Computed values

Q: What does PET-MAD-S 1.6 (machine-learned potential) give for Ti4RhCu (Cmmm)?
A: The formation energy is -0.40 eV/atom.

Q: What does MACE-MPA-0 (machine-learned potential) give for GaTi6N (R-3)?
A: The formation energy is -0.61 eV/atom.